formula; symmetry; system; method; remark; result
baddeleyite (ZrO2); -; Ti–F complex (Ti_Zr–F_O), charge 0, spin 1/2, on the O site with 3 Zr at a mean 2.09 Å, about C1 symmetry, nucleus: Zr with 7 O at 2.06 to 2.29 Å, 3.38 Å from the atom with the most spin; PBEsol on HSE06 geometries; not checked against measurements; C_Q(⁹¹Zr) -20.2 MHz
ZrHfO4; No. 7; H–La complex (H_i–La_Hf), polar orthorhombic phase, Hf and Zr in alternate (001) planes, charge +1, spin 1/2, about C1 symmetry, nucleus: Zr with 7 O at 2.02 to 2.30 Å, 4.01 Å from the atom with the most spin; r2SCAN on HSE06 geometries; a lower, rearranged state exists; "C_Q(⁹¹Zr) 24.8 MHz; ∫(ρ↑ − ρ↓) dV over the atom's Voronoi cell 0.007 electrons"
ZrSiO4; No. 141; Y–Al complex (Y_Zr–Al_Si), charge -1, spin 1/2, about Cs symmetry, nucleus: Zr with 8 O at 2.11 to 2.28 Å, 2.28 Å from the atom with the most spin; PBEsol on HSE06 geometries; -; "C_Q(⁹¹Zr) -11.0 MHz; ∫(ρ↑ − ρ↓) dV over the atom's Voronoi cell -0.010 electrons"